First-principles data

1. zinc-blende InP (F-43m), Mg on In's site next to Se on P's site, charge 0, atom: Mg with 3 P at 2.49 Å and 1 Se at 2.63 Å, part of the defect: HSE06 ΔSCF on r²SCAN geometries (remark: such values missed their lab check, which had only other elements; one k-point can split like atoms by about 0.3 eV; the frozen core may make Mg's shifts 10 to 20% too large) Mg 2p core-level shift with respect to Mg_In in the -1 charge state 0.61 eV
2. antiferrodistortive STO, (Mg<sub>Ti</sub>–F<sub>O</sub>) defect complex, charge -1, on the O site with 2 Ti at 1.96 Å and 4 Sr at 2.76 Å, atom: Mg with 5 O at 1.99 to 2.02 Å and 1 F at 2.00 Å, part of the defect: HSE06 ΔSCF on r²SCAN geometries (remark: such values missed their lab check, which had only other elements; the frozen core may make Mg's shifts 10 to 20% too large) Mg 2p core-level shift with respect to Mg_Ti in the -2 charge state 0.26 eV
3. magnesia, (N<sub>O</sub>–B<sub>Mg</sub>) defect complex, charge 0, atom: Mg with 5 O at 2.02 to 2.17 Å, 1 N at 2.12 Å and 1 B at 2.35 Å, 2.1 Å from the defect: r²SCAN ΔSCF (remark: such values missed their lab check, which had only other elements; the frozen core may make Mg's shifts 10 to 20% too large) Mg 2p core-level shift (CLS) referenced to the ideal bulk crystal -0.07 eV, initial-state contribution to the Mg 2p core-level shift relative to the perfect crystal 0.03 eV, final-state relaxation contribution to the Mg 2p BE shift from the perfect-lattice value -0.10 eV
4. bixbyite indium(III) oxide (Ia-3, cubic), (Ti<sub>In</sub>–Mg<sub>In</sub>) defect complex, charge 0, on the In site with 6 O at 2.18 Å and the In site with 6 O at 2.13 to 2.23 Å, atom: Mg with 6 O at 2.10 to 2.35 Å, part of the defect: PBEsol ΔSCF on r²SCAN geometries (remark: such values missed their lab check, which had only other elements; the frozen core may make Mg's shifts 10 to 20% too large) Mg 2p core-level shift with respect to Mg_In in the -1 charge state 0.49 eV
5. h-boron nitride (P6<sub>3</sub>/mmc, hexagonal), (Mg<sub>B</sub>–C<sub>N</sub>) defect complex, at the measured lattice, charge 0, atom: Mg with 3 N at 1.94 to 2.14 Å and 1 C at 2.11 Å, part of the defect: PBEsol ΔSCF on r²SCAN geometries (remark: such values missed their lab check, which had only other elements; the frozen core may make Mg's shifts 10 to 20% too large) Mg 2p core-level shift with respect to Mg_B in the -1 charge state 2.27 eV
6. gallium(III) phosphide, (H<sub>i</sub>–Mg<sub>Ga</sub>) defect complex, charge 0, atom: Mg with 1 H at 1.94 Å and 3 P at 2.39 to 2.42 Å, part of the defect: r²SCAN ΔSCF (remark: such values missed their lab check, which had only other elements; one k-point can split like atoms by about 0.3 eV; the frozen core may make Mg's shifts 10 to 20% too large) Mg 2p core-level shift with respect to Mg_Ga in the -1 charge state 0.97 eV, Mg 2p initial-state CLS vs. Mg_Ga (q = -1) 0.93 eV, final-state contribution to the Mg 2p core-level shift relative to Mg on the Ga site in charge state -1 0.04 eV